Computed values

compound  space group  system  functional  remark  theoretical band gap by G0W0 [eV]
ordered Rb0.5KNa0.5Mg3SnO6  C2/m  -  G0W0 from r2SCAN  -  5.92
InScBi2Sr4O12  P-1  against: water  G0W0 from r2SCAN  -  3.33
ordered CaGe0.5Si0.5N2  I-4  -  G0W0 from r2SCAN  -  5.44
GaPbF7  P21  -  G0W0 from r2SCAN  -  4.78
YScB2O6  R-3  -  G0W0 from r2SCAN  -  8.03
BeCO3 (beryllium carbonate)  I41/acd  -  G0W0 from r2SCAN  -  10.12
LiCsO  Pnma  -  G0W0 from r2SCAN  -  4.42
Ga2HgS3Br2  Amm2  -  G0W0 from r2SCAN  -  3.23
MoErO4Cl  C2/m  -  G0W0 from r2SCAN  4f levels left out  5.38
Ba2SF2  P-3m1  -  G0W0 from r2SCAN  -  5.56
Al2RbCs2AsSe3  P21/m  -  G0W0 from r2SCAN  -  3.19
CsSi (cesium monosilicide)  I-42m  -  G0W0 from r2SCAN  -  2.26
Hf2Ca3O7  Cmc21  -  G0W0 from r2SCAN  -  7.01
InBiSr2O6  P21/c  against: water  G0W0 from r2SCAN  -  2.60
MgCO3 (magnesium carbonate)  Pnma  -  G0W0 from r2SCAN  -  8.61
Ba2KPCl2  P63/mmc  -  G0W0 from r2SCAN  -  2.63